Calculated properties

PBEsol gives Ba2PbO4 (I4/mmm) (on the lattice of Ba2HfO4) (remark: without LO-TO splitting) a top optical phonon of 708 cm⁻¹. PBEsol predicts that HfGeSi$_2$O$_8$ (I$\bar{4}$m2) (at the lattice parameters of HfZrSi$_2$O$_8$) has a mean electron mass of 0.34 electron masses. PW91 predicts that tetragonal tungsten(VI) oxide (P4/nmm) (+1.5% strain applied along the [001] axis) (remark: doubtful) has a hole mass (harmonic mean over directions) of 1.634 m_e. vdW-DF-cx predicts that Ge$_2$Au$_2$Te$_5$ (P$\bar{3}$m1) (ordered, space group P$\bar{3}$m1, 0% unlike pairs) has a density of states within about 0.4 eV of the Fermi level of 0.538 states/eV per atom.